First-principles data

ωB97M-V/SMD//B3LYP-D4 predicts that the first intermediate in the aqueous cleavage of the Ge-Ge bond of GeH2(OH)-GeH3 (a cluster model of germanium) by NH2O⁻ (3 further explicit waters, etchant at 1 mol/L, associative path; at this point: adduct) has a Wiberg bond index of the Ge–Ge bond to the leaving group of 0.95, an IAO charge on the central Ge atom of 0.70 e and a charge of the departing Ge atom in the intrinsic atomic orbital basis of 0.21 e.